At the r²SCAN+rVV10 level, Cl_Te in hexagonal FeY6Te2 in P-62m, no. 189 (1 in 6) shows a DOS near E_F (about ±0.4 eV) of 0.852 states/eV per atom, a near-E_F spin polarization of 3.16 %, a net spin magnetization integrated over the cell of 3.875 Bohr magnetons and a highest spin moment of any atom of 2.608 Bohr magnetons.
At the r²SCAN+rVV10 level, the (010) surface of Mg2AgInSe4 in Cm (4.3 Å film) shows a calculated E_gap of 2.3 eV.